First-principles data

With r2SCAN+rVV10 with HSE06 band edges, we obtain for Ni_Ge in alpha-GeTe [R3m, No. 160] (remark: a charge may not be stable; a further charge may be stable; this method missed its lab check) a highest stable charge of 0.00 e and a lowest stable charge of -2 e. Calculations on Pd_Si in α-Si3N4 (on the 6c site with 4 N neighbours at a mean 1.74 Å) with HSE06 hybrid DFT yield a highest stable charge of 1 e and a lowest stable charge of -4 e. Calculations on Bi on S's site in free-standing monolayer 2H-MoS2 with dielectric-dependent range-separated hybrid r2SCAN yield a highest stable charge of 1 e and a lowest stable charge of -1 e. Calculations on F_O in alpha-quartz GeO2 [P3121, No. 152] with r2SCAN with HSE06 band edges (remark: this method missed its lab check) yield a highest stable charge of 1 e and a lowest stable charge of -1 e. With r2SCAN with HSE06 band edges, we obtain for C on Se's site in zinc-blende ZnSe [F-43m] (remark: a further charge may be stable) a highest stable charge of 0.00 e and a lowest stable charge of -2 e. Calculations on Co_Ge in ordered Ge0.25Si0.75 [P-4m2, No. 115] (an ordered alloy) with DD-RSH-CAM (remark: this method missed its lab check) yield a highest stable charge of 0.00 e and a lowest stable charge of -1 e. Calculations on Cr_Hf in monoclinic HfO2 with DD-RSH-CAM (remark: this method missed its lab check) yield a highest stable charge of 1 e and a lowest stable charge of -2 e. Calculations on Pt_Ge in zinc-blende Ge0.5Si0.5 [F-43m, No. 216] with r2SCAN with HSE06 band edges yield a highest stable charge of 1 e. With r2SCAN with HSE06 band edges, we obtain for Br on C's site in C [Fd-3m] a highest stable charge of 3 e and a lowest stable charge of -1 e. With HSE06 hybrid DFT, we obtain for Rh_C in 4H-SiC (on the 2a site with 4 Si neighbours at a mean 1.89 Å) a highest stable charge of 1 e and a lowest stable charge of -1 e. Calculations on P_C in Si2CN4 [Aea2, No. 41] with r2SCAN with HSE06 band edges (remark: a further charge may be stable; this method missed its lab check) yield a highest stable charge of 1 e and a lowest stable charge of -1 e. With DD-RSH-CAM, we obtain for Ge_Zr in monoclinic ZrO2 [P21/c, No. 14] (remark: the carriers may be the host's own; a charge may not be stable) a highest stable charge of 2 e.